Computed values

RPBE + Boltzmann transport run on Pd2Si in P-62m (remark: the same calculation in r2SCAN missed its lab check; the phonons aren't converged) finished: phonon-limited electrical resistivity along a at 673 K = 62.8 μΩ cm, phonon-limited electrical resistivity along c at 673 K = 46.7 μΩ cm, direction-averaged phonon-limited resistivity at 673 K = 56.3 μΩ cm
r²SCAN+rVV10 on rescaled rev-vdW-DF2 geometries run on single I-for-Ti substitution 4.7 Å under the terminating Si plane of C54 TiSi2(111), axes chosen so that a < b < c (remark: the same calculation in rev-vdW-DF2 missed its lab check on pure metals; the clean surface is partly reconstructed) finished: energy to replace one titanium atom with iodine, referred to gaseous HI less half a molecule of H2 and to solid titanium = 7.18 eV
r²SCAN ΔSCF on HSE06 geometries run on nitrided SiO2 film on the polar 4H-SiC surfaces, C atom (bonded to 4 Si at 1.82 to 2.01 Å; 1.8 Å from the defect's centre; 1.2 Å into the 4H-SiC from the interface at the Si face (0001) of 4H-SiC) at a Si dangling bond (backed by three C) (charge +1; 1.1 Å into the 4H-SiC from the interface at the Si face (0001) of 4H-SiC) in a stack (remark: atoms' shifts narrowly missed their lab check; one small model of the interface) finished: C 1s core-level shift relative to the same atom in the defect-free structure = 0.99 eV
r²SCAN on r²SCAN+rVV10 geometries run on isolated TiO2(001) slab of 3 cation planes built from the α-PbO2-like Pbcn phase, Miller indices referred to a 4.5 × 5.5 × 4.9 Å cell, clean surface (remark: not checked against measurements; these methods wrongly put other TiO2 phases below rutile) finished: energy with the rutile-structured bulk (P42/mnm) taken as zero = 727.5 meV per cation, bulk energy difference ΔE (parent crystal minus P42/mnm rutile) = -19.5 meV per cation
r²SCAN on HSE06 geometries run on beta-trisilicon tetranitride, H(i) defect, charge 0, spin 1/2, about C3h symmetry, nucleus: H with 3 N at 2.43 to 2.44 Å and 3 Si at 2.68 to 2.69 Å, part of the defect and with the most spin (remark: this charge is never the stable one) finished: isotropic ¹H HFCC a_iso = 1374 MHz, ¹H anisotropic hyperfine constant b (A∥ = a + 2b) = 1.21 MHz, Voronoi atomic spin population ρ = 0.793 electrons
RPBE//rev-vdW-DF2 run on splitting of adsorbed CH3N into adsorbed CH2N and one hydrogen adatom on the silicon-terminated (210) face of HfSi (axis lengths b < c < a) finished: ETS − EIS, with the adsorbed reactant as initial state = 1.08 eV
PBEsol run on Mo grown pseudomorphically on Pd(100) (remark: the same calculation in r2SCAN+rVV10 missed its lab check on wetting) finished: per-atom energy of deposited monolayer 1 relative to the unstrained bulk metal (negative if the film wets the substrate) = 0.71 eV, differential formation energy per atom of monolayer 2 (reference: unstrained bulk metal) = -0.03 eV, differential formation energy per atom of monolayer 3 (reference: unstrained bulk metal) = 0.48 eV, surface energy change Δγ at 1 ML, with the film metal referenced to its bulk = 1.51 J m-2, first-layer binding energy per atom with respect to isolated gas-phase atoms (positive if bound) = 6.41 eV, first-monolayer subsurface energy relative to the surface overlayer, per atom (negative if burial is favoured) = -1.26 eV
r²SCAN+rVV10 run on gaseous isopropanol (iPrOH), C atom (bonded to H, O and 2 C), isolated gas-phase molecule finished: r(C-H) = 1.10 Å, r(C-O) = 1.43 Å, shortest C–C bond length = 1.51 Å, largest bond length d(C–C) = 1.52 Å
r²SCAN+rVV10 run on slab model of the monoclinic HfO2 (011) surface (P21/c, free-standing, 8 cation layers), clean surface, 2×1 supercell (remark: this method missed its lab check) finished: percentage change from bulk in the separation of cation layers 1 and 2 (labelled from the surface inwards, mean of upper and lower faces) = -17.8 %, percentage change from bulk in the separation of cation layers 2 and 3 (labelled from the surface inwards, mean of upper and lower faces) = 6.2 %, percentage change from bulk in the separation of cation layers 3 and 4 (labelled from the surface inwards, mean of upper and lower faces) = -3.4 %, percentage change from bulk in the separation of cation layers 4 and 5 (labelled from the surface inwards, mean of upper and lower faces) = 1.8 %
ωB97X-D3(BJ) run on transition state of the gas-phase ligand metathesis of Nb(CH3)3Cl2 with SiH2Cl2 yielding Nb(CH3)2Cl3 and SiH2ClCH3, reaction path with 2S+1 = 1 finished: magnitude of the imaginary vibrational frequency = 215 cm-1, Hirshfeld charge of the first reactant fragment = 0.08 e
HSE06 on r²SCAN geometries run on an extra Be atom in amorphous Al2O3, charge +2, Fermi level at mid-gap, mean over cells' lowest sites (remark: not checked against measurements; a learned potential made the glass; the glass settled further in some cells) finished: solution energy referenced to the isolated Be atom = -6.27 eV
HSE06-D3(BJ)//r²SCAN+rVV10 run on amorphous SiO2 with a surface OH concentration of 4.1 × 10¹⁴ cm⁻², etch step (*O)2Si(OH)2 + H2O(g) → (*O)Si(OH)3 + *OH (H2O breaking the Si-O back bond; once the site has reacted with 1 H2O), four-coordinate Si site, Si-O = 1.62/1.63/1.63/1.64 Å in the initial state, 1.63 Å bond dissociates, 1.45 nm² periodic cell (remark: r2SCAN+rVV10 missed its lab check on barriers; a higher saddle may lie on the way; one patch of a glass that a learned potential made; one site of one small amorphous model; the surface is metastable, as it has a lower form) finished: E(TS) − E(adsorbed reactants) = 1.82 eV, ETS (relative to separated reactants) = 1.09 eV, reverse activation energy = 1.53 eV
r²SCAN+rVV10 run on single Ag atom on freestanding 1H-WSe2 monolayer with two adjacent Se vacancies in the top Se layer, relaxed adsorption geometry, approach from above (remark: this method missed its lab check) finished: signed height from the midplane of the layer, positive above = 2.05 Å
optB86b-vdW run on 5L-WSe2 in the AbA/BcB/AbA/BaB/AbA stacking configuration, sites labeled bottom to top, uppercase for anions and lowercase for cations (remark: not checked against measurements) finished: valence band maximum with respect to the top-surface vacuum level = -5.035 eV, energy of the conduction band bottom with the top-side vacuum level set to zero = -3.976 eV
rev-vdW-DF2 on r²SCAN+rVV10 geometries run on lone manganese atom on a free-standing one-layer 1T-PtSe2 membrane with one missing Se atom in the top face (remark: not checked against measurements; the top is a crossing of two electronic states; from below, a trap on the path costs more to leave; leaving the opening costs more) finished: top-to-bottom penetration barrier (Eb) from the as-landed adsorbed state = 1.75 eV, penetration barrier from below, relative to the landing site = 0.50 eV
r²SCAN run on substitutional Al on W sites at the (114)[1-10] symmetric tilt grain boundary of C11b-WSi2, A = 0.82 nm² per solute (remark: not checked against measurements) finished: energy of the solute at its most stable segregation site minus that on a substitutional site in bulk WSi2 = -2.02 eV
optB88-vdW//r²SCAN+rVV10 run on amorphous Al2O3 with 7.2×10¹⁴ OH/cm², reaction [C6H4N3]* + MoO2Cl2 → Cl* + [C6H4N3]MoO2Cl at a full inhibitor layer of benzotriazole (bound by benzotriazole + OH* → C6H4N3* + H2O; 3.6 per nm²), simulation cell cross-section 1.11 nm² (remark: not checked against measurements; one patch of a glass that a learned potential made; the slab has a lower form) finished: ΔE, separated reactants → adsorbed products = -0.13 eV, energy of the separated products relative to the separated reactants = 1.00 eV
a collision-limit estimate on r²SCAN-D4//PBE0-D3(BJ) run on gas-phase reaction TeCl(NiPr2) → TeCl + NiPr2 (remark: not checked against measurements; spin-orbit coupling is treated only roughly) finished: log10(k∞,max/s⁻¹) at 200 °C = -0.5, log10(k∞,max/s⁻¹) at 300 °C = 2.9, log10(k∞,max/s⁻¹) at 400 °C = 5.2
PBEsol (partly with r²SCAN force constants) + T-matrix and Boltzmann transport run on zinc-blende BP in F-43m, Ga on B's site, neutral, 1e20 defects/cm³ (remark: the same calculation in r2SCAN missed its lab check) finished: LTC at room temperature with a 20 nm boundary MFP = 26.3 W/(m·K), LTC at room temperature with a 100 nm boundary MFP = 57.7 W/(m·K), LTC at room temperature with a 1000 nm boundary MFP = 96.2 W/(m·K)
rev-vdW-DF2 run on Al(N(CH3)2) adsorbed on Al-terminated γ-TiAl(110) finished: nearest surface Ti distance from adsorbate Al = 2.54 Å, shortest bond from adsorbate Al to surface Al = 2.61 Å, nearest surface Al distance from adsorbate N = 2.13 Å, d_Al–N of the adsorbed species = 1.94 Å, d_C–N of the adsorbed species = 1.48 Å
HSE06 on r²SCAN geometries run on InGaZnO4 in the amorphous state, Ga atom (bonded to 4 O; 3.99 Å from the defect) at an O vacancy holding one H (charge +1; as H on metal; the missing O was bonded to 1 In, 1 Ga and 1 Zn; nearest metals Ga at 1.8 Å, Zn at 2.1 Å, In at 2.4 Å, Zn at 3.0 Å and Ga at 3.5 Å) (remark: such values missed their lab check; a learned potential made the glass; includes a lasting rearrangement of the glass; the sign means little, as η is near 1) finished: ⁷¹Ga quadrupolar coupling constant C_Q = -6.4 MHz
ωB97X-D3(BJ) run on gaseous Ge(NH2)⁻, triplet, anion of: amidogermanium finished: Ge–N distance = 1.961 Å
rev-vdW-DF2 on r²SCAN+rVV10 geometries run on amorphous SiOCN with 11% H (modelled as Si40O40N18C10H14), reaction Si-O + H2O → Si-OH + H-O of one molecule with one Si-O bond, at one 1.68 Å bond picked for a low transition state, with the attacked Si bonded to 2 O and 2 C, and the leaving O to 2 Si at an angle of 133° to the bond (remark: the same calculation in r2SCAN+rVV10 missed its lab check on reaction energies; the glass is a bond-switching model; the attacked bond doesn't fully break) finished: ΔE_rxn (vs. free molecule + empty glass, negative = favourable) = 0.36 eV
HSE06 on r²SCAN geometries run on amorphous In2O3, O atom (bonded to 4 In at 2.18 to 2.37 Å), defect-free, quenched sample 4 (remark: such values missed their lab check; a learned potential made the glass) finished: oxygen-17 quadrupolar coupling C_Q = 3.56 MHz